{"compound": "rhombohedral ScGaF6", "space_group": "R-3, no. 148", "method": "HSE", "remark": "doubtful", "m_e* [m₀]": 1.06}